Relaxed structures from a DFT study of a free-standing (111) film of 4 cation layers cut from polar orthorhombic (Pca21) HfO2; polar axis c, with 4 H2O taken up on each face and 1 × (H⁺ taken off on the positive face and H⁺ added on the negative face) per 45 Å² cell

They can include metastable forms, forms that only their symmetry keeps from distorting, and reference structures, such as a clean host or a free molecule. Many lattices were held, and may come from another functional. Learned potentials proposed many of the starting structures, and made any amorphous part.

A film (16 H, 16 Hf and 40 O atoms), relaxed in r2SCAN+rVV10:
72
Lattice="7.1084 0 0 3.5377 6.319 0 0 0 30.1" pbc="T T F"
H 3.604 5.098 6.975
H 6.556 4.583 7.336
O 3.457 4.333 7.538
H 5.079 2.736 7.585
H 8.909 3.446 7.718
O 5.692 1.998 7.776
H 6.615 2.361 7.767
H 8.662 5.822 7.916
O 6.203 4.951 8.147
O 8.18 3.099 8.273
H 5.136 6.054 8.3
O 0.897 0.23 8.83
O 8.737 5.809 8.874
O 3.604 2.554 9.306
Hf 3.466 4.713 9.588
Hf 1.792 1.792 9.845
Hf 5.188 1.393 9.944
Hf 7.15 4.524 9.929
O 6.84 2.507 10.239
O 3.372 0.254 10.483
O 9.03 3.799 10.702
O 5.12 4.503 10.712
O 9.899 6.302 11.012
O 4.569 2.04 11.846
O 1.592 1.432 11.868
O 7.185 4.618 12.185
Hf 3.422 0.436 12.601
Hf 5.343 3.704 12.71
Hf 8.761 3.355 12.824
Hf 7.098 0.246 12.876
O 3.348 4.461 12.973
O 6.898 2.285 13.425
O 5.394 5.746 13.564
O 5.124 0.152 13.68
O 2.817 2.002 13.974
O 5.137 3.428 14.809
O 8.123 4.025 14.75
O 7.188 0.305 15.122
Hf 6.974 2.453 15.562
Hf 8.869 5.697 15.616
O 3.34 0.122 15.847
Hf 3.539 2.236 15.826
Hf 5.175 5.351 15.752
O 3.304 4.28 16.303
O 5.385 1.404 16.495
O 1.579 2.128 16.636
O 6.339 4.015 16.945
O 8.657 5.405 17.709
O 4.495 6.037 17.697
O 3.692 2.367 18.111
Hf 3.331 4.433 18.408
Hf 5.136 0.961 18.636
Hf 1.753 1.404 18.632
O 6.782 2.139 18.797
Hf 7.073 4.273 18.802
O 3.264 0.032 19.164
O 8.871 3.425 19.283
O 5.038 4.247 19.747
O 9.777 5.868 19.887
H 5.059 5.049 20.29
H 6.927 0.04 20.386
H 4.875 2.778 20.644
O 1.239 0.996 20.694
O 4.915 1.798 20.714
H 7.773 1.715 20.991
H 8.403 4.511 21.057
O 7.442 4.407 21.152
H 4.233 1.435 21.327
H 2.298 0.71 21.631
H 7.138 5.241 21.587
O 3.139 0.461 22.202
H 2.916 0.6 23.125
